Calculated properties

| Crystal | System | Theory | Remark | Result |
|---|---|---|---|---|
| wurtzite Al0.75Sc0.25N with La on 8.33% of the cation sites | stress-free, one quasi-random Al32Sc12La4N48 cell, single domain | r2SCAN+rVV10 | this method missed its lab check | piezoelectric strain coefficient d33 15.8 pm/V; piezoelectric strain coefficient d31 -6.1 pm/V; piezoelectric strain coefficient d15 -5.3 pm/V; piezoelectric strain coefficient d33,f of a laterally clamped film, along c 9.66 pm/V |
| CH3NCCH2 on CsCl-type RuSi(110) terminated by both Ru and Si | - | rev-vdW-DF2 | - | shortest interfacial C–Ru bond, adsorbate C to surface Ru 2.28 Å; shortest interfacial C–Si bond, adsorbate C to surface Si 1.88 Å; shortest interfacial N–Si bond, adsorbate N to surface Si 1.83 Å; shortest interfacial N–Ru bond, adsorbate N to surface Ru 2.26 Å; longest intra-adsorbate C-H bond length 1.10 Å; d(C–C) in the adsorbate 1.40 Å |